Calculated properties

Sc₂Ti₂BiSb (No. 107) by DFT (PBEsol) → formation energy -0.61 eV per atom
InAl₂Ga₂Sb₅ (No. 8), Cm configuration by PET-OMat-S (machine-learned potential) → longitudinal speed of sound in a polycrystal 3.973 km/s, transverse speed of sound in a polycrystal 2.268 km/s, elastic Debye temperature 238.0 K